{"formula": "α-cristobalite SiO₂(101) with a single-silanol density of 4.9 × 10^14 cm⁻²", "case": "etch step (*O)3Si(OH) + H2O(g) + H2O(g) → (*O)2Si(OH)2 + *OH + H2O(g) (H2O breaking the Si-O back bond, with a second H2O as the proton's relay), cell area 1.63 nm²", "xc": "ωB97M-V//r2SCAN+rVV10 with a CCSD(T) cluster correction", "remark": "not checked against measurements", "initial-state coadsorption energy E_coads for both molecules (negative values indicate binding) [eV]": -1.35, "overall reaction energy, separated reactants to separated products [eV]": 0.40, "ΔE from separated reactants to adsorbed products, prior to desorption [eV]": 0.07}
{"formula": "SiC (4H polytype, (0001) surface, each top Si singly H-terminated)", "case": "etch step (*C)3SiF + HF(g) + H2O(g) → (*C)2SiF2 + *CH + H2O(g) (HF breaking the Si-C back bond, with H2O as the proton's relay), in-plane cell area of 0.98 nm²", "xc": "r2SCAN+rVV10", "remark": "not checked against measurements; on the hexagonally stacked one of this polytype's two terraces", "E(slab with both reactants co-adsorbed) − E(slab) − ΣE(isolated molecules) [eV]": -0.77, "overall reaction energy (isolated reactants to isolated products) [eV]": 0.75, "reaction energy before product desorption (relative to isolated reactants) [eV]": 0.57, "desorption energy E_des of the volatile product [eV]": 0.17}
{"formula": "silicon (100)-(2×1) whose dimers each hold one OH and one hydrogen, with all OH on the same side of the row", "case": "etch step (*Si)2(*SiH)Si(OH) + H2O(g) + H2O(g) → (*Si)2Si(OH)2 + *SiH2 + H2O(g) (H2O breaking the Si-Si dimer bond, with a second H2O as the proton's relay), cell area 1.18 nm²", "xc": "ωB97M-V//r2SCAN+rVV10", "remark": "not checked against measurements", "initial-state coadsorption energy E_coads for both molecules (negative values indicate binding) [eV]": -1.25, "overall reaction energy, separated reactants to separated products [eV]": -1.16, "ΔE from separated reactants to adsorbed products, prior to desorption [eV]": -1.48, "desorption energy of the volatile product [eV]": 0.32}
{"formula": "Si0.5Ge0.5(100), with OH on each dimer's Si and H on its Ge, on alternate sides of the row", "case": "etch step (*Ge)(*GeH)(*Si)Si(OH) + HF(g) + HF(g) → (*Ge)(*GeH)SiF(OH) + *SiH + HF(g) (HF breaking the Si-Si back bond, with a second HF as the proton's relay), at the Si that starts bonded to O at 1.66, Si at 2.36, Ge at 2.40 and Ge at 2.47 Å, whose 2.36 Å bond breaks, 1.22 nm² cell", "xc": "RPBE//r2SCAN+rVV10", "remark": "not checked against measurements; one random arrangement of the alloy", "E(slab with both reactants co-adsorbed) − E(slab) − ΣE(isolated molecules) [eV]": -0.70, "overall reaction energy (isolated reactants to isolated products) [eV]": -0.43, "overall reaction energy at the best site identified (reactants and products both separated) [eV]": -0.56, "reaction energy before product desorption (relative to isolated reactants) [eV]": -0.64}